With transition-state theory on r2SCAN+rVV10 (no better than guessing on published processes), we obtain for the initial uptake of bis(cyclopentadienyl)ruthenium after the inhibitor (dimethylamino)trimethylsilane (100 Pa; a full layer wherever it stays) on bare Cu(111) vs. methylated a-SiO2 as a SiOCH model (2.8 nm⁻² Si-CH3, 1.4 nm⁻² OH) (10 Pa precursor partial pressure) (remark: this method missed its lab check on sticking probabilities; first steps on ideal surfaces, not a film's selectivity; one patch of a glass that a learned potential made; the slab may have a lower form; this approach missed its lab check on selectivity; uptake on Cu(111) may be too high) a log10(R_Cu(111)/R_SiOCH) for uptake at 150 °C of 24.3, a log10(R_Cu(111)/R_SiOCH) for uptake at 250 °C of 18.8 and a log10(R_Cu(111)/R_SiOCH) for uptake at 350 °C of 15.2.